SevenNet-l3i5+D3(BJ) (machine-learned potential) predicts that Bi2Sb2Se3Te3 (Cm, no. 8) has a formation enthalpy of -0.26 eV atom⁻¹. DFT (PBE) gives GeSiCSn (Cm, no. 8) a formation enthalpy of 0.50 eV atom⁻¹. Experimentally, Ta2C (P-3m1) has a formation enthalpy of -210 kJ/mol (298.15 K). DFT (PBEsol) gives α-Ta2C (P-3m1, no. 164) a formation enthalpy of -0.66 eV atom⁻¹. In experiments on RuSi (phase not stated), the formation enthalpy is -84.098 kJ/mol. DFT-LDA gives B20 RuSi (remark: doubtful: it includes the strain energy of another functional's geometry) a formation enthalpy of -0.67 eV atom⁻¹. PBE+D3(BJ) predicts that a 2D slab of Pt2SnSSe5 (Cm, no. 8) (1 monolayer) has a formation enthalpy of -0.27 eV atom⁻¹. SevenNet-l3i5+D3(BJ) (machine-learned potential) gives Al2InScO6 (R3, no. 146) a formation enthalpy of -2.82 eV atom⁻¹. vdW-DF2 gives WMoS3Te (Pmn21) (remark: doubtful: it includes the strain energy of another functional's geometry) a formation enthalpy of -0.53 eV atom⁻¹. DFT (PBE) predicts that BiGa6PO14 (R3m, no. 160) has a formation enthalpy of -1.61 eV atom⁻¹. DFT (PBEsol) gives Zr2ScCN2 (P3m1, no. 156) a formation enthalpy of -1.64 eV atom⁻¹. PET-OMAD-S (machine-learned potential) predicts that hexagonal antiperovskite Ba3NSb has a formation enthalpy of -0.88 eV atom⁻¹. PET-OMat-S (machine-learned potential) gives MoTi (C2/m, no. 12) a formation enthalpy of -0.08 eV atom⁻¹. When ZnSiP2 (I-42d) is measured, the formation enthalpy is -0.321 eV/atom. DFT (PBE) predicts that ZnSiP2 (R3m) (remark: doubtful: it includes the strain energy of another functional's geometry) has a formation enthalpy of -0.19 eV atom⁻¹. SevenNet-l3i5 (machine-learned potential) gives Co2MnWP2 (Pmn21, no. 31) a formation enthalpy of -0.58 eV atom⁻¹. r2SCAN meta-GGA gives TiZrHfPb3O9 (Cm, no. 8) (remark: doubtful: it includes the strain energy of another functional's geometry) a formation enthalpy of -2.65 eV atom⁻¹. PET-MAD-S 1.6 (machine-learned potential) predicts that HfZrTi3N5 (Imm2) has a formation enthalpy of -1.94 eV atom⁻¹. DFT (PBE) gives Ti2GeO6 (C2, no. 5) a formation enthalpy of -2.53 eV atom⁻¹. PBE+D3(BJ) predicts that spinel MgLu2S4 has a formation enthalpy of -2.03 eV atom⁻¹. DFT-LDA predicts that a 2D slab of Sn2VS3Se3 (Cm, no. 8) (1 monolayer) (remark: doubtful) has a formation enthalpy of -0.47 eV atom⁻¹. DFT-LDA gives SnSi2CGe2 (Cm, no. 8) (remark: doubtful: it includes the strain energy of another functional's geometry) a formation enthalpy of 0.36 eV atom⁻¹. PET-OMat-S (machine-learned potential) gives RuNi (R-3m) a formation enthalpy of 0.17 eV atom⁻¹. r2SCAN meta-GGA gives Y2La2N3F3 (Pm, no. 6) (remark: doubtful: it includes the strain energy of another functional's geometry) a formation enthalpy of -2.76 eV atom⁻¹. DFT (PBEsol) gives Ni2CoFe2 (I4mm, no. 107) a formation enthalpy of -0.02 eV atom⁻¹. r2SCAN meta-GGA gives Sn2Au7Rb4 (R-3m, no. 166) a formation enthalpy of -0.40 eV atom⁻¹. PET-OMat-S (machine-learned potential) predicts that FeVSi2 (P21) has a formation enthalpy of -0.43 eV atom⁻¹.